First-principles data

crystal  symmetry  theory  remark  ΔH_mix relative to In2GaAlP4 (I-4) and In2GaAlSb4 (I-4) [meV atom⁻¹]
ordered In0.5Ga0.25Al0.25Sb0.75P0.25  No. 1  HISS+SOC  doubtful: it includes the strain energy of another functional's geometry  29.31
ordered In0.5Ga0.25Al0.25Sb0.25P0.75  No. 1  PBEsol+D3(BJ)  doubtful: it includes the strain energy of another functional's geometry  28.32